{"formula": "amorphous InGaZnO4 quenched at 270 K/ps", "case": "In atom (neighbours O at 2.07, 2.11, 2.22 and 2.36 Å; nearest metal Zn at 2.91 Å; 1.77 Å from the defect) with the most spin in its sphere at an O vacancy (charge +1; the missing O was bonded to 1 In and 3 Zn; nearest metals In at 1.8 Å, Zn at 2.2 Å, Zn at 2.4 Å, Zn at 2.5 Å and Ga at 3.5 Å)", "xc": "LAK on r2SCAN geometries", "remark": "a learned potential made the glass; it may ionize in a larger cell; this form is never the stable one in HSE06", "s contribution to the local spin moment in the PAW sphere [electrons]": 0.113, "p-orbital spin population in the atom's PAW sphere [electrons]": 0.072, "d-orbital spin population in the atom's PAW sphere [electrons]": 0.007}
{"formula": "otherwise H-terminated Si(110)", "case": "reaction GeH3SiH3(g) → GeH2SiH3* + H* (dissociative adsorption) at two bonded surface atoms (bare Si and bare Si), slab area 1.25 nm² per cell", "xc": "HSE06-D3(BJ)//r2SCAN+rVV10 with a ωB97M-V cluster correction", "remark": "not checked against measurements", "initial-state adsorption energy ΔE_ads (negative if energetically favourable) [eV]": -0.60, "relative energy of the product (non-interacting reactants taken as zero) [eV]": -2.65}
{"formula": "amorphous SiO2 with 4.1 OH per nm²", "case": "reaction O-H* + SiHCl3 → O-SiCl3* + H2, 1.45 nm² cell, gas at 10 Pa", "xc": "transition-state theory on r2SCAN+rVV10", "remark": "this method missed its lab check on sticking probabilities; one patch of a glass that a learned potential made; the slab has a lower form; with estimated vibrations", "log10 of the net turnover frequency in s⁻¹ at 150 °C, neglecting competing reactions": -8.8, "log10 of the net turnover frequency in s⁻¹ at 250 °C, neglecting competing reactions": -7.4, "log10 of the net turnover frequency in s⁻¹ at 350 °C, neglecting competing reactions": -6.5, "log10 of the net turnover frequency in s⁻¹ at 450 °C, neglecting competing reactions": -5.8}
{"formula": "Co/Si-terminated B20 CoSi(100) with a flat, clean surface", "case": "termination whose top layer sits 0.87 Å above the next (Co/Si) layer, primitive surface unit cell", "xc": "r²SCAN", "top-layer relaxation (negative inward) [%]": -18.9}
{"formula": "amorphous indium zinc oxide with an atomic In:Zn ratio of 1:2", "case": "In atom (bonded to 4 O; to 6 O without the defect; 2.49 Å from the defect) at an O vacancy holding one H (charge +1; as H on metal; the missing O was bonded to 4 In; nearest metals In at 1.9 Å, In at 2.2 Å, In at 2.5 Å, Zn at 2.9 Å and In at 2.9 Å)", "xc": "LAK on r2SCAN geometries", "remark": "such values missed their lab check, which had only other elements; a learned potential made the glass", "C_Q(¹¹⁵In) [MHz]": -245}
{"formula": "shorted BaTiO3-based FeCAP (P4mm phase, (001) orientation) with Pt(001) electrodes", "case": "film: 17 cation layers, termination: BaO, biaxial strain: -2%, electrodes: Pt (fcc) strained to the film, model: abrupt single-domain", "xc": "r2SCAN+rVV10", "remark": "this method missed its lab check; includes any change in the interface's bonding", "change in electron Schottky barrier height on polarization reversal (P away from minus toward the electrode) [eV]": -0.46, "thick-film-scaled ΔΦB for electrons (P away from electrode − P toward electrode) [eV]": -0.43, "effective screening length λ_eff [Å]": -0.042}
{"formula": "product complex of the gas-phase ligand exchange MoF6 + Al(N(CH3)2)3 → Mo(N(CH3)2)F5 + Al(N(CH3)2)2F", "case": "S = 0", "xc": "PW6B95-D3(BJ)//ωB97X-D3(BJ) (ωB97X-V for some structures)", "remark": "not checked against measurements", "ΔH_298 with respect to the isolated reactants [kJ/mol]": -210.9}
{"formula": "gas-phase negative ion formation via e⁻ + TaOF → TaF⁻ + O", "xc": "B2GP-PLYP-D3(BJ)//ωB97X-D3(BJ)", "remark": "not checked against measurements", "thermochemical threshold at 0 K [eV]": 7.47}
{"formula": "gas-phase dissociative ionization e⁻ + GeMe2Et → GeMeEt⁺ + CH3 + 2 e⁻", "xc": "ωB97M-V//ωB97X-D3(BJ)", "remark": "not checked against measurements", "thermochemical threshold at 0 K [eV]": 9.71}
{"formula": "isolated neutral Al–P atom pair", "case": "lowest state identified, atoms colliding head-on, vs. initial relative kinetic energy", "xc": "scalar-relativistic Hartree-Fock", "remark": "not checked against measurements", "distance of closest approach at 1 eV [Å]": 1.821, "distance of closest approach at 3 eV [Å]": 1.687, "distance of closest approach at 10 eV [Å]": 1.449, "distance of closest approach at 30 eV [Å]": 1.168, "distance of closest approach at 100 eV [Å]": 0.840, "distance of closest approach at 300 eV [Å]": 0.608}
{"formula": "amorphous In-Ga oxide (In:Ga = 1:5)", "case": "O atom (bonded to 3 Ga at 1.87 to 1.98 Å) (the higher in coupling of 2 such), defect-free, quenched sample 1", "xc": "HSE06 on r2SCAN geometries", "remark": "such values missed their lab check; a learned potential made the glass", "nuclear quadrupole coupling constant C_Q of ¹⁷O [MHz]": 7.26}
{"formula": "amorphous Si28B6P4O75 (BPSG, 3 B : 2 P : 14 Si)", "case": "one CH4 molecule, solute at rest in its lowest-energy site in one amorphous cell, centred 2.91 Å from the nearest atom of the solute-free host, minimum solute–host separation r(H–O) = 2.40 Å", "xc": "r2SCAN+rVV10", "remark": "the glass is a bond-switching model", "guest harm. vib. freq. (highest, glass fixed) [cm-1]": 3170, "2nd highest harmonic eigenfrequency of the guest with the glass immobilised [cm-1]": 3140, "harmonic vibrational frequency of the guest's 3rd highest mode with the glass atoms frozen [cm-1]": 3120, "ω_harm of the guest (4th highest mode, fixed host) [cm-1]": 3010, "ω_harm of the guest (5th highest mode, fixed host) [cm-1]": 1550, "ω_harm of the guest (6th highest mode, fixed host) [cm-1]": 1540}
{"formula": "Si0.5Ge0.5(100)-(2×1), with one H on each dimer atom", "case": "etch step (*Ge)2(*SiH)GeH + H2O(g) → (*Ge)2(*SiH)Ge(OH) + H2(g) (H2O replacing H), 1.22 nm² cell", "xc": "r2SCAN+rVV10", "remark": "one random arrangement of the alloy", "new germanium–oxygen bond length in the product [Å]": 1.80}
{"formula": "amorphous HfO2 with 6.7 OH/nm² after adsorption of 3.3 HCl/nm²", "case": "1.20 nm^2 surface supercell", "xc": "r2SCAN+rVV10", "remark": "a rebuilt layer, which a real surface needn't reach; one patch of a glass that a learned potential made", "mean net atomic charge (Bader) before modification, surface Hf that gains 1 added Cl neighbours [e]": 2.72, "avg. Bader partial charge, surface Hf carrying 1 added Cl, after modification [e]": 2.71, "initial mean bond distance to back-bonded O neighbors, intact bonds, for surface Hf that takes up 1 added Cl [Å]": 2.138, "mean Hf–O back-bond length after modification, intact back bonds of surface Hf bonded to 1 added Cl [Å]": 2.152}
{"formula": "a free-standing (010) film of 10 cation layers cut from β (C2/m) Ga2O3", "case": "indexed on a 12.2 × 3.0 × 5.8 Å cell, with 2 H2O taken up on each face per 69 Å² cell", "xc": "r2SCAN+rVV10", "remark": "not checked against measurements", "energy relative to the bulk β (C2/m) phase and free H2O at 0 K [meV per cation]": 195.8}
{"formula": "In-doped SiGe (F-43m, 3.7×10²⁰ cm⁻³, 1.56% of Ge sites substituted)", "case": "ordered-alloy model without spin-orbit coupling, periodic arrangement of neutral dopant atoms, undoped bulk r2SCAN cell dimensions", "xc": "r²SCAN", "remark": "the same calculation in HSE06 missed its lab check", "calculated Eg(charged) − Eg(neutral) for the undoped host with as many holes in jellium [eV]": 0.008, "m*h,opt of the undoped host at matched carrier density with jellium compensation [m_0]": 0.299, "unscreened plasma frequency ħω_p (undoped host, same hole density, compensating jellium) [eV]": 1.30}